Simulation summary

When the first intermediate in the aqueous cleavage of the Si-Si bond of Si(OH)3-SiH3 (a cluster model of silicon) by OH⁻ (3 further explicit waters, etchant at 1 mol/L, associative path; at this point: adduct) is calculated with ωB97M-V/SMD//B3LYP-D4, the Si-Si Wiberg bond order (bond to the leaving group) is 0.84, the intrinsic atomic orbital partial charge on the central silicon atom is 1.54 e and the charge of the departing Si atom in the intrinsic atomic orbital basis is 0.23 e. When the first intermediate in the aqueous oxidation of the Si-Si bond of SiF3-SiH3 (a cluster model of silicon) by H2O2 (3 further explicit waters, etchant at 1 mol/L, multistep oxidation; at this point: adduct) is calculated with ωB97M-V/SMD//B3LYP-D4, the Si-Si Wiberg bond order (bond to the leaving group) is 0.90, the intrinsic atomic orbital partial charge on the central silicon atom is 1.65 e, the charge of the departing Si atom in the intrinsic atomic orbital basis is 0.32 e and the bond order (Wiberg) of the new Si–O linkage is 0.34. We ran ωB97M-V/SMD//B3LYP-D4 on the second transition state in the aqueous cleavage of the Si-Si bond of Si(SiH3)(CH3)(OH)-SiH3 (a cluster model of silicon with carbon) by HF2⁻ (3 further explicit waters, etchant at 1 mol/L, associative path; at this point: Si-Si breaks) and found that its Si-Si Wiberg bond order (bond to the leaving group) is 0.21, its intrinsic atomic orbital partial charge on the central silicon atom is 1.38 e and its charge of the departing Si atom in the intrinsic atomic orbital basis is -0.23 e. We ran ωB97M-V/SMD//B3LYP-D4 on the second transition state in the aqueous cleavage of the Si-Si bond of Si(SiH3)2(OH)-SiH3 (a cluster model of silicon) by F⁻ (4 further explicit waters, etchant at 1 mol/L, associative path; at this point: Si-Si breaks and H transfer) and found that its Si-Si Wiberg bond order (bond to the leaving group) is 0.05, its intrinsic atomic orbital partial charge on the central silicon atom is 1.09 e and its charge of the departing Si atom in the intrinsic atomic orbital basis is -0.26 e. When the third transition state in the aqueous oxidation of the Si-Si bond of Si(SiH3)3-SiH3 (a cluster model of silicon) by HO2⁻ (3 further explicit waters, etchant at 1 mol/L, multistep oxidation; at this point: Si-O forms, O-O breaks and H transfer) is calculated with ωB97M-V/SMD//B3LYP-D4, the Si-Si Wiberg bond order (bond to the leaving group) is 0.16, the intrinsic atomic orbital partial charge on the central silicon atom is -0.44 e, the charge of the departing Si atom in the intrinsic atomic orbital basis is 0.94 e and the Wiberg bond order of the Si–O bond being formed is 0.04. We ran ωB97M-V/SMD//B3LYP-D4 on the intermediate in the aqueous oxidation of the Si-Si bond of SiH2(OH)-Si(GeH3)3 (a cluster model of SiGe) by HO2⁻ (3 further explicit waters, etchant at 1 mol/L, multistep oxidation; at this point: adduct) and found that its Si-Si Wiberg bond order (bond to the leaving group) is 0.85, its intrinsic atomic orbital partial charge on the central silicon atom is 0.92 e and its charge of the departing Si atom in the intrinsic atomic orbital basis is -0.11 e. When the first intermediate in the aqueous cleavage of the Si-Si bond of SiH2(OH)-Si(GeH3)3 (a cluster model of SiGe) by HF2⁻ (3 further explicit waters, etchant at 1 mol/L, associative path; at this point: adduct) is calculated with ωB97M-V/SMD//B3LYP-D4, the Si-Si Wiberg bond order (bond to the leaving group) is 0.90, the intrinsic atomic orbital partial charge on the central silicon atom is 0.95 e, the charge of the departing Si atom in the intrinsic atomic orbital basis is -0.09 e and the bond order (Wiberg) of the new Si–F linkage is 0.37. When the first intermediate in the aqueous cleavage of the Si-Si bond of SiF-Si under the dimer of a nine-atom cage cut from Si(100) and capped with H (a cluster model of silicon) by HF2⁻ (3 further explicit waters, etchant at 1 mol/L, associative path; at this point: adduct) is calculated with ωB97M-V/SMD//B3LYP-D4, the Si-Si Wiberg bond order (bond to the leaving group) is 0.92, the intrinsic atomic orbital partial charge on the central silicon atom is 0.80 e and the charge of the departing Si atom in the intrinsic atomic orbital basis is 0.17 e. We ran ωB97M-V/SMD//B3LYP-D4 on the third transition state in the aqueous oxidation of the Si-Si bond of SiH2(OH)-Si(SiH3)(GeH3)2 (a cluster model of SiGe) by H2O2 (3 further explicit waters, etchant at 1 mol/L, multistep oxidation; at this point: Si-O forms, Si-Si breaks, O-O breaks and H transfer) and found that its Si-Si Wiberg bond order (bond to the leaving group) is 0.69, its intrinsic atomic orbital partial charge on the central silicon atom is 1.01 e and its charge of the departing Si atom in the intrinsic atomic orbital basis is -0.12 e. We ran ωB97M-V/SMD//B3LYP-D4 on the intermediate in the aqueous oxidation of the Si-Si bond of SiH2(OH)-Si(SiH3)3 (a cluster model of silicon) by HO2⁻ (3 further explicit waters, etchant at 1 mol/L, multistep oxidation; at this point: adduct) and found that its Si-Si Wiberg bond order (bond to the leaving group) is 0.87, its intrinsic atomic orbital partial charge on the central silicon atom is 0.94 e and its charge of the departing Si atom in the intrinsic atomic orbital basis is -0.25 e. When the second transition state in the aqueous cleavage of the Si-Si bond of SiH2(OH)-SiH2PH2 (a cluster model of phosphorus-doped silicon) by HF2⁻ (3 further explicit waters, etchant at 1 mol/L, associative path; at this point: Si-Si breaks and H transfer) is calculated with ωB97M-V/SMD//B3LYP-D4, the Si-Si Wiberg bond order (bond to the leaving group) is 0.30, the intrinsic atomic orbital partial charge on the central silicon atom is 1.33 e and the charge of the departing Si atom in the intrinsic atomic orbital basis is -0.12 e. We ran ωB97M-V/SMD//B3LYP-D4 on the first intermediate in the aqueous cleavage of the Si-Si bond of Si(SiH3)2(OH)-SiH3 (a cluster model of silicon) by HF (6 further explicit waters, etchant at 1 mol/L, associative path; at this point: adduct) and found that its Si-Si Wiberg bond order (bond to the leaving group) is 0.84, its intrinsic atomic orbital partial charge on the central silicon atom is 0.69 e, its charge of the departing Si atom in the intrinsic atomic orbital basis is 0.20 e and its bond order (Wiberg) of the new Si–F linkage is 0.28. When the intermediate in the aqueous oxidation of the Si-Si bond of Si(OSiH3)(SiH3)2-SiH3 (a cluster model of silicon under its native oxide) by peracetic acid (3 further explicit waters, etchant at 1 mol/L, multistep oxidation; at this point: adduct) is calculated with ωB97M-V/SMD//B3LYP-D4, the Si-Si Wiberg bond order (bond to the leaving group) is 0.95, the intrinsic atomic orbital partial charge on the central silicon atom is 0.54 e and the charge of the departing Si atom in the intrinsic atomic orbital basis is 0.36 e. We ran ωB97M-V/SMD//B3LYP-D4 on the first intermediate in the aqueous cleavage of the Si-Si bond of Si(SiH3)(CH3)(OH)-SiH3 (a cluster model of silicon with carbon) by OH⁻ (3 further explicit waters, etchant at 1 mol/L, associative path; at this point: adduct) and found that its Si-Si Wiberg bond order (bond to the leaving group) is 0.93, its intrinsic atomic orbital partial charge on the central silicon atom is 0.94 e and its charge of the departing Si atom in the intrinsic atomic orbital basis is 0.30 e. We ran ωB97M-V/SMD//B3LYP-D4 on the transition state in the aqueous cleavage of the Si-Si bond of SiH2-Si on an edge of a ten-atom cage cut from silicon and capped with H, as on a (100) face (a cluster model of silicon) by HF (3 further explicit waters, etchant at 1 mol/L, direct path with no adduct; at this point: Si-F forms, Si-Si breaks and 3 H transfers) and found that its Si-Si Wiberg bond order (bond to the leaving group) is 0.10, its intrinsic atomic orbital partial charge on the central silicon atom is 0.89 e, its charge of the departing Si atom in the intrinsic atomic orbital basis is -0.27 e and its Wiberg bond order of the Si–F bond being formed is 0.57. We ran ωB97M-V/SMD//B3LYP-D4 on the first transition state in the aqueous oxidation of the Si-Si bond of SiH(OSiH3)(SiH3)-SiH3 (a cluster model of silicon's native oxide) by peracetic acid (3 further explicit waters, etchant at 1 mol/L, multistep oxidation; at this point: Si-O forms and 2 H transfers) and found that its Si-Si Wiberg bond order (bond to the leaving group) is 0.95, its intrinsic atomic orbital partial charge on the central silicon atom is 0.70 e, its charge of the departing Si atom in the intrinsic atomic orbital basis is 0.34 e and its Wiberg bond order of the Si–O bond being formed is 0.30. When the first transition state in the aqueous oxidation of the Si-Si bond of Si(SiH3)(PH2)(OH)-SiH3 (a cluster model of silicon with phosphorus) by peracetic acid (3 further explicit waters, etchant at 1 mol/L, multistep oxidation; at this point: Si-O forms and H transfer) is calculated with ωB97M-V/SMD//B3LYP-D4, the Si-Si Wiberg bond order (bond to the leaving group) is 0.94, the intrinsic atomic orbital partial charge on the central silicon atom is 0.72 e, the charge of the departing Si atom in the intrinsic atomic orbital basis is 0.34 e and the Wiberg bond order of the Si–O bond being formed is 0.22. When the transition state in the aqueous oxidation of the Si-Si bond of SiH(GeH3)2-SiH3 (a cluster model of SiGe) by H2O2 (3 further explicit waters, etchant at 1 mol/L, one-step oxidation; at this point: 2 Si-O bonds form, Si-Si breaks, O-O breaks and 4 H transfers) is calculated with ωB97M-V/SMD//B3LYP-D4, the Si-Si Wiberg bond order (bond to the leaving group) is 0.74, the intrinsic atomic orbital partial charge on the central silicon atom is 0.08 e, the charge of the departing Si atom in the intrinsic atomic orbital basis is 0.64 e and the Wiberg bond order of the Si–O bond being formed is 0.15. When the second transition state in the aqueous cleavage of the Si-Si bond of SiH(GeH3)(SiH3)-SiH3 (a cluster model of SiGe) by HF (3 further explicit waters, etchant at 1 mol/L, associative path; at this point: Si-Si breaks and H transfer) is calculated with ωB97M-V/SMD//B3LYP-D4, the Si-Si Wiberg bond order (bond to the leaving group) is 0.12, the intrinsic atomic orbital partial charge on the central silicon atom is 0.72 e and the charge of the departing Si atom in the intrinsic atomic orbital basis is -0.11 e. When the second transition state in the aqueous oxidation of the Si-Si bond of SiH2(OH)-SiH(SiH3)2 (a cluster model of silicon) by H2O2 (3 further explicit waters, etchant at 1 mol/L, multistep oxidation; at this point: 2 H transfers) is calculated with ωB97M-V/SMD//B3LYP-D4, the Si-Si Wiberg bond order (bond to the leaving group) is 0.92, the intrinsic atomic orbital partial charge on the central silicon atom is 0.88 e and the charge of the departing Si atom in the intrinsic atomic orbital basis is -0.04 e. When the first intermediate in the aqueous cleavage of the Si-Si bond of SiH2(OH)-SiH2OH (a cluster model of silicon) by HF (3 further explicit waters, etchant at 1 mol/L, associative path; at this point: adduct) is calculated with ωB97M-V/SMD//B3LYP-D4, the Si-Si Wiberg bond order (bond to the leaving group) is 0.92, the intrinsic atomic orbital partial charge on the central silicon atom is 0.92 e, the charge of the departing Si atom in the intrinsic atomic orbital basis is 0.75 e and the bond order (Wiberg) of the new Si–F linkage is 0.32. We ran ωB97M-V/SMD//B3LYP-D4 on the first transition state in the aqueous cleavage of the Si-Si bond of Si(SiH3)(OH)2-SiH3 (a cluster model of silicon) by HF with HCl (3 further explicit waters, etchant at 1 mol/L, its parts already together, associative path; at this point: Si-F forms and H transfer) and found that its Si-Si Wiberg bond order (bond to the leaving group) is 0.88, its intrinsic atomic orbital partial charge on the central silicon atom is 1.11 e, its charge of the departing Si atom in the intrinsic atomic orbital basis is 0.25 e and its Wiberg bond order of the Si–F bond being formed is 0.22. When the first transition state in the aqueous oxidation of the Si-Si bond of SiH2(OH)-Si(SiH3)3 (a cluster model of silicon) by peracetic acid (3 further explicit waters, etchant at 1 mol/L, multistep oxidation; at this point: Si-O forms and H transfer) is calculated with ωB97M-V/SMD//B3LYP-D4, the Si-Si Wiberg bond order (bond to the leaving group) is 0.91, the intrinsic atomic orbital partial charge on the central silicon atom is 0.91 e, the charge of the departing Si atom in the intrinsic atomic orbital basis is -0.23 e and the Wiberg bond order of the Si–O bond being formed is 0.21. When the second transition state in the aqueous cleavage of the Si-Si bond of Si(SiH3)2(OH)-SiH3 (a cluster model of silicon) by water (4 further explicit waters, in pure water, associative path; at this point: H transfer) is calculated with ωB97M-V/SMD//B3LYP-D4, the Si-Si Wiberg bond order (bond to the leaving group) is 0.73, the intrinsic atomic orbital partial charge on the central silicon atom is 0.77 e and the charge of the departing Si atom in the intrinsic atomic orbital basis is 0.11 e. We ran ωB97M-V/SMD//B3LYP-D4 on the first transition state in the aqueous oxidation of the Si-Si bond of Si(OSiH3)(SiH3)(OH)-SiH3 (a cluster model of silicon with oxygen) by H2O2 (3 further explicit waters, etchant at 1 mol/L, multistep oxidation; at this point: Si-O forms and 3 H transfers) and found that its Si-Si Wiberg bond order (bond to the leaving group) is 0.88, its intrinsic atomic orbital partial charge on the central silicon atom is 1.09 e, its charge of the departing Si atom in the intrinsic atomic orbital basis is 0.29 e and its Wiberg bond order of the Si–O bond being formed is 0.44. When the first transition state in the aqueous oxidation of the Si-Si bond of Si(OSiH3)(SiH3)2-SiH3 (a cluster model of silicon under its native oxide) by HO2⁻ (3 further explicit waters, etchant at 1 mol/L, multistep oxidation; at this point: Si-O forms) is calculated with ωB97M-V/SMD//B3LYP-D4, the Si-Si Wiberg bond order (bond to the leaving group) is 0.94, the intrinsic atomic orbital partial charge on the central silicon atom is 0.48 e and the charge of the departing Si atom in the intrinsic atomic orbital basis is 0.43 e. We ran ωB97M-V/SMD//B3LYP-D4 on the second transition state in the aqueous cleavage of the Si-Si bond of Si(OH)3-SiH3 (a cluster model of silicon) by acid hydrolysis with H3O⁺ (3 further explicit waters, etchant at 1 mol/L, associative path; at this point: Si-Si breaks and 3 H transfers) and found that its Si-Si Wiberg bond order (bond to the leaving group) is 0.23, its intrinsic atomic orbital partial charge on the central silicon atom is 1.88 e and its charge of the departing Si atom in the intrinsic atomic orbital basis is -0.26 e. When the first intermediate in the aqueous oxidation of the Si-Si bond of SiH2(OH)-SiH(SiH3)2 (a cluster model of silicon) by peracetic acid (3 further explicit waters, etchant at 1 mol/L, multistep oxidation; at this point: adduct) is calculated with ωB97M-V/SMD//B3LYP-D4, the Si-Si Wiberg bond order (bond to the leaving group) is 0.86, the intrinsic atomic orbital partial charge on the central silicon atom is 0.96 e and the charge of the departing Si atom in the intrinsic atomic orbital basis is -0.06 e. When the intermediate in the aqueous oxidation of the Si-Si bond of SiH(SiH3)2-SiH3 (a cluster model of silicon) by H2O2 (3 further explicit waters, etchant at 1 mol/L, multistep oxidation; at this point: with the bond whole) is calculated with ωB97M-V/SMD//B3LYP-D4, the Si-Si Wiberg bond order (bond to the leaving group) is 0.93, the intrinsic atomic orbital partial charge on the central silicon atom is -0.03 e and the charge of the departing Si atom in the intrinsic atomic orbital basis is 0.52 e. When the second transition state in the aqueous oxidation of the Si-Si bond of Si(SiH3)2(OH)-SiH3 (a cluster model of silicon) by HO2⁻ (4 further explicit waters, etchant at 1 mol/L, multistep oxidation; at this point: Si-O forms, Si-Si breaks, O-O breaks and H transfer) is calculated with ωB97M-V/SMD//B3LYP-D4, the Si-Si Wiberg bond order (bond to the leaving group) is 0.64, the intrinsic atomic orbital partial charge on the central silicon atom is 0.79 e and the charge of the departing Si atom in the intrinsic atomic orbital basis is 0.25 e. We ran ωB97M-V/SMD//B3LYP-D4 on the second transition state in the aqueous cleavage of the Si-Si bond of Si(OH)F2-SiH3 (a cluster model of silicon) by HF2⁻ (3 further explicit waters, etchant at 1 mol/L, associative path; at this point: Si-F forms and 3 H transfers) and found that its Si-Si Wiberg bond order (bond to the leaving group) is 0.85, its intrinsic atomic orbital partial charge on the central silicon atom is 1.63 e, its charge of the departing Si atom in the intrinsic atomic orbital basis is 0.26 e and its Wiberg bond order of the Si–F bond being formed is 0.21. We ran ωB97M-V/SMD//B3LYP-D4 on the first transition state in the aqueous cleavage of the Si-Si bond of SiH2(SiH3)-SiH3 (a cluster model of silicon) by water (helped by ethylenediamine) (3 further explicit waters, etchant at 1 mol/L, associative path; at this point: Si-O forms and H transfer) and found that its Si-Si Wiberg bond order (bond to the leaving group) is 1, its intrinsic atomic orbital partial charge on the central silicon atom is 0.27 e, its charge of the departing Si atom in the intrinsic atomic orbital basis is 0.38 e and its Wiberg bond order of the Si–O bond being formed is 0.14.